The band of the antisymmetric N-H stretch of NH2 bonded to Hf (2 modes per cell) at the reacting site after the step N-Hf(NH2)(NEtMe)2* + NH3 → N-Hf(NH2)2(NEtMe)* + HNEtMe (earlier: Hf(NEtMe)4 binds at N-H and loses NEtMe as HNEtMe, then NH3 replaces the grafted group's NEtMe with NH2, releasing HNEtMe) on β-Si3N4(0001) with 6.0 NH2 and 6.0 NH per nm² (1.5 nm² cell) was studied in r²SCAN+rVV10 (remark: such values missed their lab check in r2SCAN+rVV10; the product may have lower forms), where its harmonic wavenumber (intensity-weighted mean) equals 3583 cm-1, its anharmonic wavenumber (Morse estimate) equals 3424 cm-1 and its harmonic wavenumber with D in place of H equals 2638 cm-1.
Within LAK on r²SCAN geometries, an H atom (neighbours Ga at 1.67 Å (which has 3 O), In at 1.93 Å (5 O); nearest O at 2.48 and 2.51 Å; H at 1.89 Å) at an O vacancy holding two H (charge 0; as two H on metals; the missing O was bonded to 1 In and 2 Ga; nearest metals Ga at 1.6 Å, Ga at 2.1 Å, In at 2.4 Å, Ga at 3.2 Å and Ga at 3.6 Å) in amorphous In-Ga mixed oxide with a molar In-to-Ga ratio of 1:5 (remark: such values missed their lab check, which had only other elements; a learned potential made the glass) is found to have a quadrupole coupling C_Q of ²H of 0.052 MHz and a field-gradient asymmetry η of 0.86.
The band of the bend of GeH bonded to three Ge (the lower in wavenumber of 2 such; one mode per cell) at the reacting site after the step GeH3* → GeH* + H2(g) (at two bonded surface atoms (Ge-GeH3 and Ge-H)) on H/Ge(110) (H-capped everywhere but the reacting site) (1.4 nm² cell) was studied in r²SCAN+rVV10 (remark: not checked against measurements; the product may have lower forms), where its infrared intensity (per cell, field normal to the surface) equals 2.0 km/mol.
A Zn atom (bonded to 4 O; 2.87 Å from the defect) at interstitial H (charge -1; as H on metal; nearest metals Zn at 1.7 Å, In at 1.9 Å, Zn at 2.9 Å, Zn at 3.3 Å and Zn at 3.4 Å) in amorphous In-Zn mixed oxide with a molar In-to-Zn ratio of 1:1 was studied in LAK on r²SCAN geometries (remark: such values missed their lab check; a learned potential made the glass; usually not the lowest form at this charge; includes a lasting rearrangement of the glass), where its quadrupole coupling C_Q of ⁶⁷Zn equals -19.4 MHz.
The reaction SiH2(g) + CH3* → CH2(SiH3)* (insertion in a surface bond) at a surface Si atom on 4H-SiC(11-20) (rest of the surface covered with H) (a neighbouring C bears H, 1.07 nm² cell) was studied in HSE06-D3(BJ)//r²SCAN+rVV10 (remark: not checked against measurements), where its adsorption energy before reaction (negative if bound) equals -0.53 eV and its reaction energy (from the separated reactants to the product) equals -2.75 eV.
Within PBEsol on rescaled r²SCAN geometries, one P atom captured by the Si monovacancy in CoSi (space group P2_13) (remark: not checked against measurements) is found to have a log10 of the vacancies per host atom needed to trap half of the P (100 °C) of -111.4, a log10 of the vacancies per host atom needed to trap half of the P (400 °C) of -61.7 and a log10 of the vacancies per host atom needed to trap half of the P (800 °C) of -38.7.
Within transition-state theory with Eckart tunneling on CCSD(T)//ωB97X-D3(BJ), the gas-phase protolysis VCl4 + N2H4 → V(NH2NH)Cl3 + HCl (remark: the same calculation in ωB97M-V missed its lab check on rates; overstated, as the saddle lies below the reactants; its basis overbinds saddles with such heavy atoms, so the barrier is probably too low) is found to have a log10 of the rate constant in cm³ molecule⁻¹ s⁻¹ (100 °C, high-pressure limit) of -11.8, a log10 of the rate constant in cm³ molecule⁻¹ s⁻¹ (200 °C, high-pressure limit) of -12.3, a log10 of the rate constant in cm³ molecule⁻¹ s⁻¹ (300 °C, high-pressure limit) of -12.6 and a log10 of the rate constant in cm³ molecule⁻¹ s⁻¹ (400 °C, high-pressure limit) of -12.9.
Within DFT-r2SCAN, interstitial Mg in VN (space group P-6m2) (remark: not checked against measurements; a structure wasn't relaxed in its final electronic state) is found to have a solution energy (against bulk Mg) of 10.26 eV.
A complex of a Si-on-Hf antisite and an O monovacancy (Si_Hf–V_O) in hafnon (HfSiO4) (charge +2) was studied in DFT-r2SCAN, where its Bader charge of Si (one atom 1.3 Å from the defect's centre) equals 3.23 e, its Bader charge of O (mean over 3 atoms 1.7 Å from the defect's centre) equals -1.58 e, its Bader charge of O (one atom 2.5 Å from the defect's centre) equals -1.48 e, its Bader charge of O (one atom 2.7 Å from the defect's centre) equals -1.57 e, its Bader charge of Hf (one atom 2.9 Å from the defect's centre) equals 2.71 e and its Bader charge of O (mean over 2 atoms 2.9 Å from the defect's centre) equals -1.55 e.
Within transition-state theory on r²SCAN+rVV10, the reaction Si-O + HBr → Si-Br + H-O of one molecule with one Si-O bond in amorphous silicon oxycarbide with 9% C and no H (modelled as Si42C10O64) (at one 1.68 Å bond picked for a low transition state, with the attacked Si bonded to 3 O and 1 C, and the leaving O to 2 Si at an angle of 125° to the bond) (remark: not checked against measurements; the glass is a bond-switching model; no tunnelling or back reaction) is found to have a log10 of the prefactor in s⁻¹ (including the zero-point term, 25 °C) of 11.4, a log10 of the rate constant in s⁻¹ (once the molecule is beside the bond, 400 °C) of 6.8, a log10 of the rate per bond in s⁻¹ (in equilibrium with the gas at 1 bar, 400 °C) of 3.8, a log10 of the prefactor in s⁻¹ (including the zero-point term, 400 °C) of 11.4, a log10 of the rate constant in s⁻¹ (once the molecule is beside the bond, 900 °C) of 8.7 and a log10 of the rate per bond in s⁻¹ (in equilibrium with the gas at 1 bar, 900 °C) of 4.4.
The band of the bend of OH bonded to Al (one mode per cell) at the reacting site after the step O-AlMe(OiPr)* + H2O → O-Al(OH)(OiPr)* + CH4 (earlier: AlMe2(OiPr) monomer binds at O-H and loses Me as CH4) on amorphous InGaZnO4 with 6.9 OH/nm² (1.2 nm² cell) was studied in r²SCAN+rVV10 (remark: such values missed their lab check in r2SCAN+rVV10; one small patch, and a learned potential made the glass; the product may have lower forms), where its harmonic wavenumber equals 644 cm-1 and its harmonic wavenumber with D in place of H equals 511 cm-1.
Within optB88-vdW//rev-vdW-DF2, the reaction Cu(hfac)(cod)* → Cu(cod)* + hfac* on Al/Cu-terminated θ-CuAl2(101) (cod: 1,5-cyclooctadiene, hfac: hexafluoroacetylacetonate) (remark: this method puts whole depositions too far uphill; the surface itself rearranges) is found to have a reaction energy (each species adsorbed separately) of -0.45 eV.
Within PBE0-D3(BJ)//ωB97X-D3(BJ), the gas-phase formation of Al(C2H5)2Cl and Zn(C2H5)Cl from Al(C2H5)Cl2 and Zn(C2H5)2 via ligand exchange (remark: not checked against measurements) is found to have a reaction enthalpy at 298 K of -6.6 kJ/mol.
Within HISS, a Si dangling bond (backed by three Si, a centre of the Pb family) near the interface of HfO2/SiO2/Si(110) (0.8 Å into the Si from interface 4, the lower (110) face of Si against SiO2, total charge 0, reaction: Si• + H2 → Si-H + H) (remark: one path at one site in one model; the released atom ends up bonded, not free; the same calculation in HSE06 missed its lab check) is found to have a forward barrier of 0.80 eV, a reverse barrier of 0.85 eV and a reaction energy (final less initial state) of -0.05 eV.
polar orthorhombic (Pca21) ZrO2 with Zn on 3.12% of the cation sites and compensating vacancies on 1.56% of the O sites (clamped to the polar phase's (111) plane at +2% biaxial strain, in its own lowest orientation, one quasi-random Zr31ZnO63 cell) was studied in DFT (LDA) (remark: not checked against measurements), where its shortest edge of the pseudocubic cell equals 5.055 Å, its middle edge of the pseudocubic cell equals 5.069 Å and its longest edge of the pseudocubic cell equals 5.253 Å.
Within PBEsol on HSE06 geometries, a complex of N at the O position and N at the O position (N_O–N_O) in θ-Al2O3 (space group C2/m) (charge +1, spin 1/2, on the O site with 3 Al at a mean 1.79 Å and the O site with 3 Al at a mean 1.79 Å, about C2h symmetry, nucleus: O with 4 Al at 1.76 to 2.00 Å, 2.61 Å from the atom with the most spin, mean of 4 alike) (remark: this charge is never the stable one) is found to have an isotropic ¹⁷O hyperfine coupling a of 1.52 MHz, an axial ¹⁷O hyperfine coupling b (A∥ = a + 2b) of -0.65 MHz, a quadrupole coupling eQVzz/h of ¹⁷O of 1.19 MHz and a net spin on the atom (in its Voronoi cell) of 0.003 electrons.
Within HSE06 ΔSCF on r²SCAN+rVV10 geometries, a surface Hf atom (bonded to 6 O, and to F of the adsorbate; 1.1 Å below the adsorbate-free surface's top heavy atom) beside reacted hexafluorobutadiene (turned into C4HF6 (with H from the slab, on Hf and O)) on hydroxylated m-HfO2(001) slab with 7.6 bridge-bonded OH per nm² of surface (coverage 0.95 per nm²) (remark: its lab check passed, but had no case like this; other products may be lower; less sure for a transition metal in a compound) is found to have a core-level Hf 4f7/2 binding-energy shift (relative to the substrate's own line) of -0.17 eV.
Within ωB97M-V with measured sublimation enthalpies and rev-vdW-DF2's formation energy of the solid, the reaction 2 Ni(iPr-amd)2(g) + SiCl4(g) + 8 H2(g) → Ni2Si(s) + 4 CH3CH(CH3)NCHCH3(g) + 4 CH3CHCH2(g) + 4 HCl(g) + 4 NH3(g) (iPr-amd: N,N'-diisopropylacetamidinate) (remark: this method missed its lab check) is found to have a reaction enthalpy at 298 K of 0.53 eV.
Within DFT-HSE06, interstitial H near the Al2O3/Al0.25Ga0.75N(0001) interface (4.6 Å into the amorphous Al2O3 from interface 2, the N face, (000-1), of Al0.25Ga0.75N against Al2O3, bonded to 1 O at charge +1, bonded to 1 Al at charge -1) (remark: one site in one model; one charge is only metastable; its depth differs with its charge; this method missed its lab check) is found to have a transition level above valence band of Al0.25Ga0.75N (+1/0) of 4.93 eV, a transition level below conduction band of Al0.25Ga0.75N (+1/0) of -1.22 eV, a transition level above valence band of amorphous Al2O3 (+1/0) of 5.59 eV and a transition level below conduction band of amorphous Al2O3 (+1/0) of -0.15 eV.
Within DD-PBE0, interstitial chlorine in amorphous indium gallium oxide (In:Ga = 1:2) (at a site where it rests at charge -1 as a chloride ion, with Cl bonded to In at 2.50 Å, In at 2.77 Å, Fermi level at the conduction band minimum, against ½Cl2) (remark: a learned potential made the glass; not checked against measurements; one site in one model; includes a lasting rearrangement of the glass) is found to have a formation energy (charge -1) of -0.92 eV.
The band of the skeletal bend at Zr bonded to six O (mixed with the skeletal bend at Zr bonded to seven O; symmetric Hf-O stretch of O bonded to Hf and two Zr; one mode per cell) at the reacting site after the step O-H* + HfCl4 → O-HfCl3* + HCl on hydroxyl-covered monoclinic ZrO2(001) with 7.5 bridged OH groups per nm² (1.1 nm² cell) was studied in DFT-PBEsol (remark: not checked against measurements; the product may have lower forms), where its infrared intensity (per cell, field normal to the surface) equals 110 km/mol.
Ti(CH3)2Cp2 adsorbed on Si/Ti-terminated C54-TiSi2(131) (axes a < b < c) was studied in optB88-vdW//rev-vdW-DF2 (remark: the same calculation in rev-vdW-DF2 missed its lab check on binding energies), where its harmonic free energy of adsorption at 10 Pa (200 °C) equals -0.56 eV, its harmonic free energy of adsorption at 10 Pa (300 °C) equals -0.27 eV and its harmonic free energy of adsorption at 10 Pa (400 °C) equals 0.01 eV.
HCOOH* dissociation into HCO* and OH* on Rh(111) with 3.0 preadsorbed PF3 per nm² (1.01 nm² cell) was studied in harmonic transition-state theory on r²SCAN+rVV10//rev-vdW-DF2 (remark: the same calculation in rev-vdW-DF2 missed its lab check on clean surfaces' barriers; the barrier may be too high, as the path starts above the reactants' lowest state; the slab's lower magnetic state isn't used), where its log10 of the forward rate constant in s⁻¹ (200 °C) equals 7.1, its log10 of the forward rate constant in s⁻¹ (300 °C) equals 8.0, its log10 of the forward rate constant in s⁻¹ (400 °C) equals 8.6 and its log10 of the backward rate constant in s⁻¹ (300 °C, per site at unit coverages) equals 6.4.
Within HSE06 on r²SCAN+rVV10 geometries, Ce-substituted α-PbO2-type TiO2 (1 Ce_Ti per 16 f.u.) (stress-free) (remark: the same calculation in r2SCAN+rVV10 missed its lab check; the rutile cell can't hold a distortion that may lower it; these methods wrongly put other TiO2 phases below rutile; the α-PbO2-type cell's phonons weren't tested) is found to have an energy relative to the rutile phase of -31.2 meV per formula unit.
Within B3LYP-D4/C-PCM, aqueous H2O2/HF oxidation of the edge SiH2-Si bond on an H-terminated Si10 cage representing Si(100) (3 further explicit waters, etchant at 1 mol/L, its parts already together, one-step oxidation) (remark: this method missed its lab check) is found to have a Gibbs energy rise at 25 °C (between the two points that set ωB97M-V's barrier) of 125.1 kJ/mol.
Within LAK with a full core hole on r²SCAN geometries, an O atom (neighbours Ga at 1.82 Å (which has 4 O), Ga at 1.85 Å (4 O), Ga at 1.97 Å (6 O)) in amorphous In-Ga-Zn-O (In:Ga:Zn = 1:4:1) (defect-free, quenched sample 8, 1 eV broadening, energy scale calibrated to ZnO's measured peak) (remark: not checked against measurements; a learned potential made the glass) is found to have a peak cross-section of the O K-edge absorption (1st of 3 peaks) of 1.20 Mb, a peak cross-section of the O K-edge absorption (2nd of 3 peaks) of 0.91 Mb and a peak cross-section of the O K-edge absorption (3rd of 3 peaks) of 0.80 Mb.
Within DFT-r2SCAN, La at the Nb position (La_Nb) in B-Nb2O5 (remark: this charge state isn't settled) is found to have a distance from the La atom to its nearest neighbour, O (charge +4) of 2.22 Å and a displacement of the La atom from the lattice site (charge +4) of 0.66 Å.
Within DFT-r2SCAN, an O atom (bonded to 3 Ga; 3.84 Å from the defect) at interstitial H (charge +1; as a hydroxyl; nearest metals Ga at 2.4 Å, Ga at 2.4 Å, Ga at 2.6 Å, Ga at 2.7 Å and Ga at 3.4 Å) in amorphous Ga2O3 (remark: such values missed their lab check; a learned potential made the glass) is found to have a quadrupole coupling C_Q of ¹⁷O of 6.08 MHz and a field-gradient asymmetry η of 0.13.
Within DFT-HSE06, a Si vacancy with added 3 H near the interface of SiO2 on the polar faces of 4H-SiC (0.7 Å into the 4H-SiC from interface 1, the Si face, (0001), of 4H-SiC against SiO2) (remark: one site in one model; the passivant doesn't stay bonded at the defect; the defect moves or rebonds away from this site; its rebonding leaves an atom further out short of a bond; its depth differs with its charge) is found to have a net spin moment (charge state +5) of 0.00 μB.
MoSSe bilayer undergoing AbA BcB → AbA CaC interlayer sliding, layers Se-Mo-S (lower) and S-Mo-Se (upper) counted from the bottom (under a vertical pressure of 4 GPa, sites lettered from the bottom, anions in capitals) was studied in optB86b-vdW (remark: not checked against measurements; sensitive to the choice of valence shells), where its sliding barrier equals 40.51 meV per unit cell, its sliding barrier per area equals 4.496 meV/Å² and its peak interlayer shear stress equals 1210 MPa.
Within transition-state theory on RPBE with rev-vdW-DF2's prefactor, an adsorbed Zr monomer on the clean (001) surface of beta-Mo2N (remark: the same calculation in r2SCAN+rVV10 missed its lab check on barriers) is found to have a rate per path of hopping in the easiest direction (25 °C) of 21 s⁻¹, a rate per path of hopping in the easiest direction (100 °C) of 3200 s⁻¹, a rate per path of hopping in the easiest direction (250 °C) of 1e+06 s⁻¹ and a rate per path of hopping in the easiest direction (400 °C) of 2.4e+07 s⁻¹.
clean anatase TiO2(001) with adsorbed HBr (coverage 0.78 per nm², intact) was studied in r²SCAN+rVV10 (remark: the real surface's reconstruction is left out; the surface is metastable, as it has a lower form; at best metastable, as a reacted form is lower in r2SCAN+rVV10; a bond of the surface opens), where its shortest bond from adsorbate Br to surface Ti equals 2.74 Å and its largest change in Br-H bond length on adsorption equals 0.020 Å.